DFT results

Compound	Space group	Functional	Result
Al1 Rh2 Ti6	C2/m, No. 12	DFT-r2SCAN	C46 -5.8 GPa
BaMgAg2Zn2	P-3m1	DFT-r2SCAN	C11 95.4 GPa; C12 40.9 GPa; C13 26.8 GPa; C33 72.1 GPa; C44 11.5 GPa; C14 2.7 GPa
MgB2O4	C2/c	DFT-r2SCAN	C11 321 GPa; C12 74.5 GPa; C13 79.9 GPa; C22 257 GPa; C23 134 GPa; C33 417 GPa
C4 Ir1 Sr3	C2/m, No. 12	DFT-r2SCAN	C46 8.5 GPa
As2 Ge1 Ni8	C2/m, No. 12	DFT-r2SCAN	C46 10.5 GPa
As2 Ba1 O8 Sn1	C2/m, No. 12	DFT-r2SCAN	C44 38.9 GPa; C55 35.1 GPa; C66 33.3 GPa; C15 -15.7 GPa; C25 -14.8 GPa; C35 -17.0 GPa
LaIn5	Immm	DFT-r2SCAN	C44 29.7 GPa; C55 32.0 GPa; C66 22.5 GPa
Li4 O7 P2	P21/c, No. 14	DFT-r2SCAN	C46 -2.8 GPa
C12H13BN8	P21, No. 4	r2SCAN+rVV10	C44 5.9 GPa; C55 8.4 GPa; C66 9.6 GPa; C15 1.6 GPa; C25 3.1 GPa; C35 -7.4 GPa
Fe1 Nb1 O8 Sr4	Cmmm, No. 65	r2SCAN+U	C44 60.1 GPa; C55 84.8 GPa; C66 68.6 GPa
Br8 Ga2 Pd1	C2/m, No. 12	r2SCAN+rVV10	C46 -0.6 GPa
Mn1 Se3 Ti1	P21/m, No. 11	r2SCAN+rVV10	C44 14.2 GPa; C55 12.5 GPa; C66 27.5 GPa; C15 1.6 GPa; C25 -2.3 GPa; C35 1.4 GPa